ordered Cd₀.₃₇₅Zn₀.₆₂₅S in No. 156, Cl substitutional on S (ClS) (site 4 of 8), doped with 12.5% chlorine / DFT (r2SCAN) / calculated largest gap near EF 0.773 eV / calculated ε(lowest unoccupied) − ε(highest occupied) 0.000 eV